Calculated properties

corundum-type V2O3 in R-3c, -0.5% biaxial strain in the (11-20) plane
functional: PBEsol
remark: doubtful
E(ε) − E(0): 0.709 meV/atom
⟨σ∥⟩ (tension positive): -2.092 GPa

Al4InP2Sb3 in Imm2, +0.75% uniaxial strain along [001]
functional: vdW-DF2
E(ε) − E(0): 0.283 meV/atom
uniaxial stress σ (positive in tension): 0.426 GPa

MoPdNi2Ge2 in #99, applied [110]–[001] shear of +3.6%
functional: MACE-MPA-0 (machine-learned potential)
E(ε) − E(0): 3.489 meV/atom
shear stress σs: 2.266 GPa

rorisite (CaFCl), (001)-plane biaxial strain: -1.2%
functional: PBEsol
E(ε) − E(0): 1.256 meV/atom
⟨σ∥⟩ (tension positive): -0.995 GPa

CoNi2Pd in #123, (001)-plane biaxial strain: -2%
functional: EAM (force field)
E(ε) − E(0): 4.761 meV/atom
⟨σ∥⟩ (tension positive): -3.380 GPa

Hg4ZnSeTe4 in #160, uniaxially strained by -0.5% along [0001]
functional: GAM
remark: doubtful: the differences between the cells may be largely numerical noise or rounding
E(ε) − E(0): 0.170 meV/atom

Ni3AgIn4 in #229, applied [001]–[110] shear of +1.5%
functional: PET-OMAD-S (machine-learned potential)
E(ε) − E(0): 0.553 meV/atom
shear stress σs: 0.746 GPa

Hg5ZnS2Te4 in #156, uniaxially strained by -1% along [1-100]
functional: PET-OMat-S (machine-learned potential)
E(ε) − E(0): 0.355 meV/atom
uniaxial stress σ (positive in tension): -0.373 GPa

laitakarite (Bi4Se3), (10-10)-plane biaxial strain: -2%
functional: r2SCAN+D3(BJ)
E(ε) − E(0): 4.685 meV/atom
⟨σ∥⟩ (tension positive): -1.213 GPa

Zn4Hg3Se3Te4 in R3m, -2% biaxial strain in the (0001) plane
functional: r2SCAN
E(ε) − E(0): 6.298 meV/atom
⟨σ∥⟩ (tension positive): -1.757 GPa

SrLa2Te2F4 in #139, uniaxially strained by +2% along [001]
functional: PET-OMat-S (machine-learned potential)
E(ε) − E(0): 1.973 meV/atom
uniaxial stress σ (positive in tension): 1.454 GPa

WTiSi2 in #31, (010)-plane biaxial strain: -3.6%
functional: PET-MAD-S 1.6 (machine-learned potential)
remark: doubtful: it relaxed to a cell whose proportions differ from the given one's by over 8%
E(ε) − E(0): 39.04 meV/atom
⟨σ∥⟩ (tension positive): -12.15 GPa

AgCuBi in #139, +2.4% axial strain along [100] at fixed cross-section
functional: PET-MAD-S 1.6 (machine-learned potential)
E(ε) − E(0): 3.623 meV/atom
uniaxial stress σ (positive in tension): 2.321 GPa

1T-PtS2 in P-3m1, +3.38% shear strain between [1-100] and [0001]
functional: GFN1-xTB (tight binding)
remark: doubtful: it relaxed to a cell whose proportions differ from the given one's by over 8%
E(ε) − E(0): -46.31 meV/atom
shear stress σs: 2.674 GPa

Sb2Se2Te in #166, uniaxially strained by -2% along [0001]
functional: rVV10
E(ε) − E(0): 1.362 meV/atom
uniaxial stress σ (positive in tension): -0.734 GPa

4H-Ge in #194, uniaxially strained by +2% along [0001]
functional: PET-MAD-S 1.6 (machine-learned potential)
E(ε) − E(0): 3.469 meV/atom
uniaxial stress σ (positive in tension): 2.353 GPa

Pb5HgSe6 in #12, (001)-plane biaxial strain: +0.75%
functional: PET-OMAD-S (machine-learned potential)
E(ε) − E(0): 0.482 meV/atom
⟨σ∥⟩ (tension positive): 0.372 GPa

Y2Ir6B in Fm-3m, +2% biaxial strain in the (001) plane, other dimensions held
functional: r2SCAN
remark: doubtful
E(ε) − E(0): 19.76 meV/atom

MgCdHg2Se4 in #156, (0001)-plane biaxial strain: -3%
functional: r2SCAN
E(ε) − E(0): 13.72 meV/atom
⟨σ∥⟩ (tension positive): -2.526 GPa

La3Pt3Bi4 in #220, (001)-plane biaxial strain: +1%
functional: PET-OMAD-S (machine-learned potential)
E(ε) − E(0): 1.671 meV/atom
⟨σ∥⟩ (tension positive): 1.004 GPa

NbW2Mo3Co7 in #160, (0001)-plane biaxial strain: -3.6%, cell clamped out of plane
functional: PET-OMat-S (machine-learned potential)
E(ε) − E(0): 65.62 meV/atom
⟨σ∥⟩ (tension positive): -25.21 GPa

C18H8N4O2 in #12, uniaxially strained by -2% along [100]
functional: r2SCAN+D3(BJ)-ATM
E(ε) − E(0): 0.122 meV/atom
uniaxial stress σ (positive in tension): -0.199 GPa

RuO4 in #15, (001)-plane biaxial strain: -1%
functional: rev-vdW-DF2
E(ε) − E(0): 0.508 meV/atom
⟨σ∥⟩ (tension positive): -0.317 GPa

CB4Cl6O in #160, applied [11-20]–[0001] shear of +4.5%
functional: r2SCAN+D3(BJ)
E(ε) − E(0): 0.522 meV/atom
shear stress σs: 0.173 GPa